Relaxed structures from a DFT study of these cases:
- C on N's site with added H near the interface of Si3N4 on the polar faces of GaN
- C on N's site near the interface of Si3N4 on the polar faces of GaN

They can include metastable forms and reference structures, such as a clean host or a free molecule. Learned potentials proposed many of the starting structures, and made any amorphous part.

A periodic cell (CGa75H22N145Si50, charge +1, net moment 1 μB), relaxed in r2SCAN:
293
Lattice="11.4786 0 0 -0.4415 11.4701 0 -0.2932 -0.2245 23.9293" pbc="T T T"
H 7.203 10.329 0.013
N 10.153 1.243 0.438
N 0.026 6.64 0.542
N 9.176 4.416 0.682
N 6.979 1.983 0.78
N 3.831 2.726 0.839
N 0.751 3.58 0.836
N 6.122 4.995 0.761
N 2.161 8.87 0.814
N 10.528 9.649 0.764
N 4.29 11.102 0.782
N 1.676 0.455 0.894
N 3.045 5.788 0.898
N 8.293 7.366 0.911
N 5.248 8.09 0.877
N 7.4 10.419 0.999
Ga 8.72 2.518 1.243
Ga 10.119 7.853 1.337
Ga 9.215 10.985 1.3
Ga 6.519 0.294 1.441
Ga 0.37 1.713 1.365
Ga 5.687 3.189 1.411
Ga 10.937 4.89 1.42
Ga 4.76 6.278 1.414
Ga 1.761 7.054 1.371
Ga 0.826 10.174 1.373
Ga 3.391 0.921 1.466
Ga 2.567 4.08 1.471
Ga 7.839 5.574 1.456
Ga 6.986 8.624 1.536
Ga 3.908 9.349 1.493
N 0.352 1.759 3.328
N 8.778 2.532 3.254
N 10.958 4.847 3.335
N 1.686 7.107 3.343
N 10.098 7.866 3.294
N 0.81 10.143 3.339
N 9.201 10.96 3.278
N 6.51 0.222 3.386
N 3.458 0.966 3.406
N 5.643 3.279 3.367
N 2.561 4.021 3.406
N 7.864 5.568 3.371
N 4.801 6.329 3.376
N 6.985 8.621 3.437
N 3.896 9.378 3.409
Ga 1.669 0.464 3.994
Ga 10.075 1.269 3.958
Ga 7.001 2.015 3.958
Ga 3.894 2.753 4.033
Ga 0.792 3.531 4.002
Ga 9.198 4.291 3.983
Ga 6.097 5.048 4.022
Ga 3.015 5.824 3.992
Ga -0.064 6.62 4.013
Ga 8.342 7.355 4.01
Ga 2.111 8.878 4.026
Ga 10.518 9.667 3.951
Ga 7.423 10.437 3.967
Ga 5.22 8.097 4.054
Ga 4.33 11.171 4.054
N 10.083 1.282 5.912
N 6.998 2.005 5.928
N 9.205 4.303 5.932
N 3.014 5.819 5.949
N -0.07 6.602 5.943
N 8.338 7.37 5.938
N 10.51 9.702 5.901
N 7.403 10.427 5.91
N 1.675 0.469 5.964
N 3.894 2.757 5.979
N 0.803 3.526 5.953
N 6.111 5.051 5.96
N 5.215 8.106 5.984
N 2.111 8.892 5.975
N 4.32 11.174 5.994
Ga 9.161 10.976 6.459
Ga 6.535 0.228 6.587
Ga 3.432 0.981 6.625
Ga 0.371 1.748 6.616
Ga 8.751 2.527 6.582
Ga 5.668 3.265 6.593
Ga 2.57 4.038 6.605
Ga 10.973 4.816 6.59
Ga 7.882 5.589 6.572
Ga 4.777 6.312 6.604
Ga 1.697 7.095 6.604
Ga 10.104 7.921 6.622
Ga 6.999 8.633 6.572
Ga 3.885 9.381 6.607
Ga 0.783 10.164 6.63
N 9.027 11.026 8.428
N 8.76 2.502 8.538
N 5.666 3.249 8.545
N 11.001 4.773 8.544
N 7.872 5.576 8.51
N 1.743 7.079 8.548
N 6.973 8.633 8.519
N 3.915 9.366 8.548
H 9.494 10.115 8.48
N 6.5 0.224 8.551
N 3.441 0.988 8.581
N 0.389 1.718 8.594
N 2.576 4.016 8.565
N 4.789 6.287 8.552
C 10.12 7.957 8.575
N 0.89 10.177 8.618
Ga 9.204 4.318 9.128
Ga -0.059 6.591 9.142
Ga 8.357 7.38 9.143
Ga 5.238 8.075 9.144
Ga 10.095 1.247 9.192
Ga 6.99 1.992 9.185
Ga 3.905 2.762 9.219
Ga 0.833 3.511 9.243
Ga 6.136 5.026 9.16
Ga 3.021 5.793 9.207
Ga 2.201 8.837 9.227
Ga 7.336 10.403 9.185
Ga 4.296 11.156 9.18
Ga 1.723 0.467 9.31
Ga 10.893 9.426 9.535
N 10.071 1.223 11.126
N 9.204 4.333 11.057
N 6.145 4.979 11.117
N -0.041 6.614 11.088
N 8.333 7.366 11.075
N 5.249 8.041 11.086
N 7.438 10.386 11.148
N 4.282 11.09 11.118
N 6.999 1.956 11.157
N 3.906 2.755 11.181
N 0.835 3.511 11.248
N 3.014 5.792 11.161
N 2.154 8.827 11.196
N 1.733 0.427 11.297
N 10.606 9.728 11.431
Ga 6.484 0.152 11.717
Ga 8.781 2.557 11.695
Ga 10.967 4.852 11.665
Ga 7.872 5.611 11.729
Ga 4.806 6.246 11.712
Ga 7 8.579 11.719
Ga 5.679 3.216 11.777
Ga 1.683 7.039 11.833
Ga 10.084 7.849 11.771
Ga 3.945 9.277 11.762
Ga 3.509 0.967 11.875
Ga 0.354 1.702 11.867
Ga 2.61 4.042 11.92
Ga 9.133 10.99 11.873
Ga 0.982 10.111 12.088
H 0.181 1.515 13.402
N 6.114 -0.032 13.547
H 3.803 1.123 13.459
N 8.951 2.935 13.551
N 10.793 5.183 13.601
N 5.012 6.092 13.615
N 6.986 8.275 13.613
N 8.075 5.758 13.652
N 9.998 7.796 13.662
N 2.968 4.256 13.82
N 1.413 7.108 13.763
N 4.066 8.665 13.759
N 9.037 -0.028 13.93
N 5.591 3.122 13.88
H -0.019 4.514 14.016
N 1.593 9.799 13.991
H 6.565 3.366 14.095
Si 9.149 4.556 14.093
H 4.269 9.603 14.141
Si 8.398 7.4 14.17
Si 5.5 7.602 14.211
Si -0.214 6.815 14.286
Si 4.587 4.634 14.375
H 0.455 2.651 14.467
Si 2.399 8.314 14.505
H 9.337 10.946 14.478
Si 5.611 1.305 14.568
Si 6.971 11.148 14.619
Si 8.843 1.696 14.709
N 0.553 3.391 15.168
N 7.265 1.349 15.275
Si 2.165 3.911 15.295
Si 0.905 10.583 15.274
N 1.529 0.793 15.507
N 10.679 10.629 15.687
N 9.2 4.308 15.761
N 4.662 0.455 15.903
N 10.101 1.821 15.912
N 3.357 2.745 15.865
N 5.697 7.633 15.922
N 8.47 7.842 15.874
N 6.594 10.159 15.936
N -0.382 6.774 16.033
N 4.725 4.822 16.102
Si 10.611 3.446 16.188
N 2.811 8.026 16.191
Si -0.1 0.791 16.286
Si 3.028 1.165 16.276
H 9.034 5.099 16.369
N 1.959 5.254 16.414
Si 7.042 8.573 16.456
Si 9.808 7.572 16.912
Si 4.384 7.92 16.919
N 1.295 10.019 16.913
Si 5.279 10.857 16.924
Si 4.553 3.335 16.996
H 6.431 2.047 17.07
Si 3.458 5.39 17.216
Si 0.501 5.742 17.172
Si -0.36 10.186 17.311
N 4.253 9.573 17.538
N 11.078 4.196 17.627
Si 2.517 9.158 17.619
N 5.702 2.346 17.726
H 6.816 6.035 17.847
N 2.598 1.345 17.926
N -0.139 0.307 18.01
N 10.307 8.904 17.952
N 9.403 6.422 18.104
N 4.075 6.689 18.117
N 6.859 0.111 18.18
N 3.501 3.989 18.202
N 7.087 8.756 18.166
H 2.026 0.611 18.319
N 0.61 6.736 18.605
H 8.745 2.13 18.652
Si 7.93 5.981 18.807
Si 2.673 2.718 18.942
Si 7.375 10.35 18.889
N 9.643 2.195 19.125
Si 10.063 3.876 19.064
Si 5.92 1.261 19.162
N 8.359 4.416 19.348
N 2.114 8.84 19.349
Si 10.362 0.675 19.422
Si 10.57 6.503 19.388
N 8.982 10.661 19.51
Si 6.506 8.117 19.733
Si 10.113 9.287 19.654
Si 4.284 6.27 19.841
N 4.98 -0.075 19.96
N 1.303 3.019 19.975
Si 1.611 7.259 19.954
N 3.816 2.291 20.124
N 10.935 4.966 20.089
N 5.431 4.892 20.172
N 2.572 5.849 20.283
N 7.501 6.852 20.259
N 9.905 7.763 20.33
N 4.898 7.916 20.288
N 6.641 9.748 20.327
N 6.401 2.464 20.378
Si 7.117 4.027 20.444
N 2.142 0.313 20.509
Si 1.133 4.647 20.619
N -0.025 9.881 20.607
Si 1.72 10.057 20.59
Si 3.776 0.732 20.799
Si 4.897 3.36 20.76
Si 4.784 9.729 20.813
N 10.986 0.93 21.14
Si 1.126 1.587 21.057
H -0.386 10.695 21.121
Si 8.697 7.369 21.479
H 0.172 8.229 21.53
N 0.711 7.363 21.572
N 3.137 9.874 21.686
Si 7.264 10.093 21.924
N 8.36 0.287 22.146
N 7.359 4.301 22.179
N 0.784 4.826 22.332
N 8.211 8.746 22.327
N 4.508 3.64 22.416
N 9.55 6.023 22.365
N 5.531 10.145 22.414
H 7.557 0.827 22.491
N 4.072 0.938 22.477
Si 9.797 1.262 22.495
N 10.117 3.037 22.517
N 1.663 2.283 22.552
H 5.487 6.123 22.558
Si -0.162 6.236 22.652
Si 8.965 4.399 22.838
Si 5.782 4.727 22.94
Si 3.426 2.406 23.047
Si 0.369 3.35 23.043
Si 4.05 10.827 22.962
H 1.931 8.635 23.722
H 10.154 9.402 23.672
H 7.947 7.294 23.829
H 4.986 7.921 23.787

A periodic cell (CGa75H22N145Si50), relaxed in r2SCAN:
293
Lattice="11.4786 0 0 -0.4415 11.4701 0 -0.2932 -0.2245 23.9293" pbc="T T T"
H 7.221 10.313 0.02
N 10.153 1.233 0.444
N 0.026 6.63 0.545
N 9.177 4.404 0.686
N 1.677 0.435 0.835
N 6.985 1.967 0.792
N 3.831 2.715 0.842
N 0.755 3.565 0.839
N 6.123 4.981 0.765
N 2.158 8.859 0.826
N 10.53 9.638 0.777
N 4.295 11.093 0.785
N 3.047 5.777 0.856
N 8.293 7.356 0.922
N 5.252 8.08 0.889
N 7.406 10.408 1.007
Ga 8.728 2.5 1.255
Ga 10.125 7.843 1.346
Ga 9.223 10.973 1.314
Ga 0.396 1.679 1.364
Ga 5.684 3.171 1.411
Ga 10.944 4.875 1.421
Ga 4.74 6.263 1.412
Ga 1.778 7.032 1.367
Ga 0.833 10.185 1.384
Ga 6.521 0.278 1.453
Ga 3.361 0.902 1.459
Ga 2.575 4.089 1.468
Ga 7.838 5.562 1.459
Ga 3.905 9.339 1.494
Ga 6.987 8.617 1.553
N 0.347 1.745 3.339
N 8.786 2.507 3.269
N 10.958 4.835 3.336
N 1.684 7.094 3.347
N 10.095 7.85 3.301
N 9.209 10.944 3.288
N 6.522 0.202 3.402
N 3.462 0.95 3.407
N 5.643 3.26 3.367
N 2.559 4.007 3.409
N 7.864 5.549 3.374
N 4.8 6.319 3.379
N 3.895 9.368 3.411
N 0.807 10.127 3.354
N 6.987 8.619 3.454
Ga 1.67 0.451 3.992
Ga 10.082 1.24 3.993
Ga 7.004 2 3.963
Ga 3.889 2.737 4.028
Ga 0.791 3.515 4.003
Ga 9.204 4.271 3.98
Ga 6.088 5.032 4.012
Ga 3.01 5.812 3.988
Ga -0.064 6.607 4.015
Ga 8.34 7.339 4.009
Ga 2.107 8.865 4.025
Ga 10.52 9.651 3.97
Ga 7.448 10.432 4.001
Ga 5.215 8.086 4.051
Ga 4.333 11.159 4.057
N 6.999 1.992 5.933
N 9.21 4.278 5.929
N 6.091 5.031 5.95
N -0.076 6.585 5.946
N 8.317 7.345 5.934
N 10.518 9.663 5.913
N 1.677 0.463 5.963
N 10.083 1.233 5.956
N 3.888 2.746 5.978
N 0.797 3.518 5.959
N 3.006 5.811 5.952
N 5.203 8.099 5.983
N 2.111 8.88 5.974
N 7.446 10.423 5.952
N 4.333 11.162 6.002
Ga 7.866 5.55 6.536
Ga 6.553 0.211 6.598
Ga 3.435 0.968 6.619
Ga 0.37 1.739 6.625
Ga 8.756 2.501 6.588
Ga 5.66 3.244 6.587
Ga 2.564 4.029 6.599
Ga 10.971 4.807 6.601
Ga 4.77 6.303 6.595
Ga 1.687 7.089 6.604
Ga 10.088 7.89 6.634
Ga 6.984 8.632 6.551
Ga 3.875 9.373 6.612
Ga 0.787 10.156 6.624
Ga 9.212 10.915 6.608
N 8.75 2.515 8.544
N 5.65 3.225 8.541
N 7.83 5.528 8.469
N 4.778 6.289 8.548
N 6.93 8.652 8.495
N 6.543 0.198 8.564
N 3.445 0.973 8.576
N 0.387 1.738 8.604
N 2.571 4.021 8.563
N 10.993 4.786 8.563
N 1.719 7.086 8.553
C 10.062 7.909 8.591
N 3.866 9.365 8.557
N 0.816 10.18 8.603
N 9.203 10.953 8.572
Ga 8.266 7.347 8.993
Ga 9.194 4.324 9.119
Ga 6.105 5.003 9.143
Ga -0.087 6.633 9.14
Ga 5.205 8.089 9.132
Ga 10.08 1.25 9.193
Ga 6.989 1.982 9.181
Ga 3.888 2.752 9.209
Ga 0.825 3.524 9.241
Ga 3.006 5.803 9.191
Ga 2.107 8.867 9.219
Ga 7.448 10.397 9.169
Ga 4.314 11.145 9.167
Ga 1.707 0.459 9.275
Ga 10.522 9.672 9.252
H 9.137 7.218 10.992
N 8.123 7.252 10.959
N 10.069 1.266 11.141
N 9.192 4.358 11.06
N 6.098 4.946 11.106
N 3.02 5.795 11.148
N -0.026 6.655 11.11
N 5.251 8.048 11.081
N 4.289 11.098 11.113
N 6.997 1.958 11.16
N 3.887 2.762 11.171
N 2.15 8.845 11.197
N 7.457 10.391 11.156
N 1.75 0.481 11.274
N 0.822 3.551 11.251
N 10.614 9.86 11.381
Ga 6.491 0.151 11.711
Ga 8.776 2.573 11.697
Ga 10.954 4.883 11.672
Ga 4.803 6.249 11.705
Ga 6.987 8.615 11.717
Ga 3.945 9.288 11.747
Ga 5.652 3.194 11.778
Ga 7.794 5.527 11.752
Ga 1.742 7.042 11.836
Ga 3.522 0.984 11.858
Ga 0.353 1.737 11.859
Ga 2.601 4.052 11.93
Ga 10.533 8.099 11.945
Ga 9.128 11.043 11.897
Ga 1.021 10.196 12.034
H 0.209 1.524 13.395
N 6.11 -0.031 13.543
H 3.839 1.135 13.454
N 8.944 2.951 13.557
N 10.804 5.188 13.614
N 8.099 5.773 13.64
N 5.025 6.095 13.603
N 6.996 8.276 13.596
N 10.027 7.81 13.693
N 2.949 4.276 13.807
N 1.408 7.138 13.759
N 4.072 8.676 13.75
N 9.028 -0.005 13.944
N 5.576 3.127 13.863
H -0.011 4.507 14.019
N 1.598 9.829 13.977
H 6.548 3.366 14.088
Si 9.158 4.564 14.101
H 4.284 9.615 14.125
Si 8.403 7.412 14.157
Si 5.503 7.602 14.201
Si -0.188 6.794 14.322
Si 4.56 4.641 14.358
H 0.45 2.643 14.469
Si 2.404 8.344 14.499
H 9.329 10.97 14.491
Si 5.572 1.306 14.557
Si 6.96 11.169 14.625
Si 8.826 1.713 14.719
N 0.554 3.385 15.167
N 7.242 1.366 15.271
Si 2.178 3.894 15.277
Si 0.902 10.593 15.269
N 1.517 0.8 15.514
N 10.675 10.629 15.685
N 3.371 2.724 15.849
N 9.205 4.317 15.767
N 4.65 0.436 15.904
N 10.092 1.824 15.916
N 5.701 7.639 15.911
N 8.475 7.844 15.864
N 6.596 10.163 15.932
N -0.379 6.765 16.049
N 4.713 4.82 16.089
Si 10.615 3.444 16.19
N 2.812 8.033 16.181
Si -0.108 0.792 16.29
Si 3.02 1.164 16.287
H 9.044 5.103 16.383
N 1.955 5.243 16.408
Si 7.045 8.578 16.451
Si 9.807 7.571 16.917
Si 4.384 7.916 16.912
N 1.294 10.017 16.907
Si 5.274 10.853 16.925
Si 4.542 3.327 16.983
H 6.42 2.04 17.061
Si 3.455 5.382 17.209
Si 0.508 5.726 17.184
Si -0.36 10.185 17.31
N 4.255 9.565 17.541
N 11.077 4.19 17.631
Si 2.518 9.157 17.617
N 5.696 2.343 17.719
H 6.815 6.031 17.844
N 2.592 1.341 17.932
N -0.146 0.304 18.01
N 10.307 8.902 17.951
N 9.398 6.42 18.103
N 4.072 6.685 18.108
N 6.856 0.109 18.178
N 3.5 3.988 18.199
N 7.091 8.755 18.161
H 2.049 0.6 18.349
N 0.609 6.731 18.608
H 8.736 2.125 18.669
Si 7.926 5.976 18.807
Si 2.673 2.72 18.941
Si 7.373 10.349 18.889
N 9.641 2.19 19.128
Si 10.06 3.87 19.068
Si 5.913 1.263 19.157
N 8.355 4.411 19.345
N 2.11 8.838 19.346
Si 10.362 0.672 19.43
Si 10.568 6.497 19.39
N 8.98 10.658 19.511
Si 6.504 8.114 19.73
Si 10.111 9.284 19.657
Si 4.281 6.264 19.835
N 4.976 -0.077 19.955
N 1.299 3.017 19.969
Si 1.609 7.256 19.959
N 3.816 2.287 20.121
N 10.928 4.962 20.088
N 5.43 4.888 20.169
N 2.571 5.848 20.282
N 7.499 6.849 20.256
N 9.9 7.759 20.328
N 4.895 7.912 20.28
N 6.639 9.744 20.324
N 6.401 2.46 20.373
Si 7.115 4.024 20.446
N 2.142 0.31 20.512
Si 1.126 4.641 20.624
N -0.027 9.879 20.606
Si 1.719 10.055 20.593
Si 3.775 0.73 20.801
Si 4.895 3.356 20.761
Si 4.78 9.728 20.812
N 10.988 0.926 21.142
Si 1.129 1.588 21.061
H -0.387 10.693 21.122
Si 8.694 7.362 21.481
H 0.168 8.224 21.532
N 0.706 7.359 21.572
N 3.137 9.869 21.683
Si 7.26 10.088 21.925
N 8.361 0.28 22.148
N 7.36 4.293 22.18
N 0.774 4.822 22.329
N 8.205 8.74 22.323
N 4.512 3.63 22.416
N 9.545 6.017 22.367
N 5.528 10.142 22.41
H 7.561 0.818 22.505
N 4.076 0.934 22.476
Si 9.8 1.254 22.509
N 1.673 2.295 22.541
N 10.118 3.028 22.52
H 5.492 6.114 22.561
Si -0.164 6.23 22.66
Si 8.966 4.389 22.843
Si 5.781 4.718 22.948
Si 0.377 3.345 23.049
Si 4.049 10.824 22.968
Si 3.424 2.4 23.052
H 1.925 8.631 23.734
H 10.166 9.399 23.685
H 7.944 7.284 23.841
H 4.993 7.911 23.798

A periodic cell (CGa75H22N145Si50), relaxed in r2SCAN:
293
Lattice="11.4786 0 0 -0.4415 11.4701 0 -0.2932 -0.2245 23.9293" pbc="T T T"
H 7.249 10.299 0.023
N 10.166 1.229 0.444
N 0.038 6.628 0.542
N 9.187 4.402 0.686
N 1.695 0.431 0.832
N 6.999 1.963 0.794
N 3.845 2.711 0.842
N 0.767 3.564 0.838
N 6.137 4.977 0.766
N 2.177 8.855 0.825
N 10.546 9.635 0.777
N 4.308 11.091 0.787
N 3.067 5.774 0.856
N 8.309 7.354 0.924
N 5.272 8.077 0.892
N 7.423 10.402 1.011
Ga 8.742 2.497 1.257
Ga 10.141 7.84 1.347
Ga 9.239 10.969 1.318
Ga 0.411 1.674 1.359
Ga 5.7 3.168 1.413
Ga 10.955 4.872 1.42
Ga 4.759 6.261 1.416
Ga 1.794 7.028 1.361
Ga 0.85 10.181 1.38
Ga 6.537 0.272 1.453
Ga 3.377 0.9 1.461
Ga 2.591 4.086 1.464
Ga 7.851 5.56 1.46
Ga 3.925 9.335 1.495
Ga 7.005 8.613 1.561
N 0.366 1.735 3.332
N 8.806 2.502 3.27
N 10.977 4.826 3.335
N 1.708 7.087 3.342
N 10.117 7.845 3.302
N 0.828 10.121 3.35
N 9.228 10.937 3.292
N 6.544 0.194 3.404
N 3.485 0.945 3.407
N 5.666 3.258 3.371
N 2.583 3.999 3.402
N 7.885 5.548 3.375
N 4.829 6.315 3.383
N 3.922 9.361 3.412
N 7.012 8.612 3.461
Ga 1.692 0.444 3.988
Ga 10.102 1.234 3.992
Ga 7.024 1.993 3.965
Ga 3.913 2.732 4.028
Ga 0.816 3.503 3.99
Ga 9.219 4.268 3.981
Ga 6.117 5.029 4.023
Ga 3.038 5.803 3.978
Ga -0.04 6.599 4.009
Ga 8.364 7.334 4.017
Ga 2.131 8.86 4.016
Ga 10.543 9.645 3.972
Ga 7.468 10.423 4.011
Ga 5.243 8.081 4.062
Ga 4.355 11.154 4.059
N 7.021 1.983 5.935
N 0.831 3.496 5.942
N 9.224 4.274 5.93
N 3.046 5.795 5.939
N -0.042 6.568 5.94
N 8.354 7.343 5.943
N 10.543 9.654 5.915
N 1.705 0.452 5.958
N 10.105 1.225 5.955
N 3.92 2.738 5.978
N 6.135 5.029 5.964
N 5.24 8.093 5.996
N 2.142 8.874 5.964
N 7.468 10.41 5.964
N 4.358 11.155 6.003
Ga 6.576 0.203 6.601
Ga 3.461 0.961 6.619
Ga 0.396 1.723 6.617
Ga 8.777 2.495 6.585
Ga 5.69 3.243 6.592
Ga 2.593 4.018 6.594
Ga 10.998 4.776 6.566
Ga 7.904 5.564 6.573
Ga 4.803 6.294 6.599
Ga 1.733 7.077 6.572
Ga 10.124 7.878 6.639
Ga 7.025 8.616 6.587
Ga 3.904 9.366 6.612
Ga 0.815 10.145 6.619
Ga 9.234 10.906 6.611
N 8.769 2.509 8.541
N 5.684 3.235 8.547
N 11.026 4.726 8.515
N 7.885 5.563 8.518
N 4.816 6.28 8.55
N 1.787 7.068 8.511
N 6.989 8.628 8.537
N 6.561 0.193 8.568
N 3.469 0.969 8.578
N 0.412 1.709 8.594
N 2.601 4.008 8.559
C 10.152 7.883 8.598
N 3.894 9.355 8.556
N 0.848 10.168 8.595
N 9.224 10.937 8.576
Ga -0.003 6.554 9.029
Ga 9.23 4.316 9.115
Ga 8.375 7.369 9.123
Ga 5.237 8.08 9.13
Ga 10.1 1.242 9.182
Ga 7.01 1.978 9.182
Ga 3.921 2.746 9.211
Ga 0.86 3.485 9.227
Ga 6.152 5.013 9.156
Ga 3.048 5.787 9.192
Ga 2.129 8.846 9.206
Ga 10.559 9.663 9.247
Ga 7.464 10.393 9.181
Ga 4.331 11.136 9.168
Ga 1.733 0.438 9.279
N 0.149 6.391 10.982
N 10.071 1.3 11.128
N 9.216 4.364 11.056
N 6.17 4.99 11.118
N 3.041 5.781 11.148
H 10.799 6.95 11.139
N 8.307 7.416 11.086
N 5.216 8.045 11.078
N 4.282 11.089 11.113
N 7.002 1.964 11.16
N 3.923 2.754 11.174
N 0.873 3.461 11.245
N 2.126 8.821 11.183
N 7.435 10.404 11.172
N 1.75 0.418 11.277
N 10.56 9.877 11.376
Ga 6.473 0.164 11.716
Ga 8.766 2.595 11.693
Ga 10.995 4.733 11.682
Ga 7.889 5.636 11.733
Ga 4.818 6.241 11.71
Ga 6.919 8.616 11.723
Ga 3.911 9.286 11.744
Ga 5.686 3.226 11.78
Ga 1.747 7.035 11.841
Ga 3.514 0.97 11.859
Ga 0.375 1.675 11.862
Ga 2.629 4.034 11.924
Ga 9.753 8.306 11.921
Ga 9.09 11.119 11.89
Ga 0.954 10.118 12.039
H 0.195 1.477 13.397
N 6.097 -0.017 13.548
H 3.825 1.141 13.456
N 8.944 2.955 13.554
N 10.784 5.205 13.587
N 5.003 6.101 13.611
N 6.961 8.275 13.615
N 8.062 5.761 13.659
N 1.388 7.137 13.743
N 9.956 7.823 13.683
N 2.945 4.272 13.802
N 4.042 8.68 13.751
N 9.013 0.01 13.943
N 5.574 3.139 13.867
H -0.029 4.551 14.04
N 1.563 9.818 13.976
H 6.542 3.382 14.106
Si 9.143 4.568 14.096
H 4.25 9.62 14.126
Si 8.346 7.386 14.2
Si 5.468 7.609 14.212
Si -0.224 6.834 14.266
Si 4.551 4.644 14.361
H 0.434 2.653 14.452
Si 2.375 8.341 14.499
H 9.317 10.983 14.484
Si 5.559 1.319 14.56
Si 6.944 11.181 14.63
Si 8.815 1.724 14.722
N 0.538 3.4 15.145
N 7.231 1.378 15.277
Si 2.167 3.898 15.268
Si 0.882 10.598 15.265
N 1.504 0.804 15.514
N 10.655 10.637 15.684
N 3.356 2.728 15.849
N 9.199 4.322 15.76
N 4.638 0.443 15.905
N 10.083 1.833 15.916
N 5.674 7.646 15.92
N 8.442 7.839 15.886
N 6.579 10.171 15.934
N -0.401 6.783 16.014
N 4.701 4.823 16.092
Si 10.609 3.452 16.182
N 2.788 8.037 16.182
Si -0.12 0.798 16.291
Si 3.007 1.168 16.287
H 9.035 5.106 16.379
N 1.945 5.249 16.395
Si 7.016 8.586 16.46
Si 9.795 7.575 16.912
Si 4.358 7.921 16.918
N 1.275 10.024 16.904
Si 5.258 10.86 16.927
Si 4.528 3.331 16.984
H 6.409 2.048 17.064
Si 3.439 5.384 17.207
Si 0.495 5.746 17.157
Si -0.378 10.191 17.307
N 4.234 9.572 17.539
N 11.073 4.201 17.619
Si 2.497 9.166 17.615
N 5.683 2.347 17.721
H 6.809 6.037 17.843
N 2.582 1.342 17.933
N 10.29 8.908 17.947
N -0.158 0.309 18.01
N 9.395 6.421 18.097
N 4.052 6.687 18.109
N 6.845 0.113 18.178
N 3.485 3.991 18.199
N 7.073 8.762 18.166
H 2.039 0.6 18.35
N 0.601 6.742 18.589
H 8.731 2.133 18.675
Si 7.922 5.981 18.805
Si 2.665 2.72 18.943
Si 7.362 10.355 18.892
N 9.639 2.198 19.127
Si 10.059 3.877 19.06
Si 5.903 1.267 19.158
N 8.352 4.415 19.341
N 2.1 8.842 19.344
Si 10.355 0.677 19.431
Si 10.565 6.502 19.382
N 8.971 10.664 19.512
Si 6.497 8.117 19.733
Si 10.102 9.288 19.656
Si 4.272 6.265 19.834
Si 1.601 7.259 19.948
N 4.971 -0.077 19.956
N 1.293 3.017 19.97
N 3.813 2.288 20.12
N 10.928 4.968 20.08
N 5.424 4.891 20.167
N 2.56 5.849 20.276
N 7.495 6.852 20.255
N 9.896 7.761 20.323
N 4.888 7.913 20.281
N 6.634 9.747 20.328
N 6.397 2.464 20.371
Si 7.114 4.025 20.444
N 2.138 0.311 20.514
Si 1.123 4.643 20.62
N -0.034 9.882 20.605
Si 1.713 10.056 20.595
Si 3.772 0.73 20.803
Si 4.893 3.359 20.759
Si 4.775 9.729 20.814
N 10.986 0.926 21.142
Si 1.126 1.589 21.062
H -0.393 10.697 21.121
Si 8.693 7.364 21.48
H 0.161 8.224 21.525
N 0.702 7.36 21.563
N 3.133 9.869 21.686
Si 7.257 10.09 21.926
N 8.36 0.281 22.153
N 7.364 4.293 22.177
N 0.774 4.823 22.326
N 8.204 8.741 22.322
N 4.516 3.63 22.416
N 9.547 6.019 22.366
N 5.526 10.14 22.412
H 7.563 0.817 22.518
N 4.077 0.933 22.477
Si 9.802 1.253 22.511
N 1.677 2.295 22.54
N 10.123 3.028 22.521
H 5.496 6.112 22.564
Si -0.162 6.231 22.657
Si 8.97 4.389 22.842
Si 5.787 4.716 22.949
Si 0.382 3.346 23.048
Si 4.05 10.823 22.97
Si 3.43 2.399 23.053
H 1.947 8.63 23.733
H 10.18 9.397 23.685
H 7.958 7.284 23.844
H 5.016 7.908 23.802
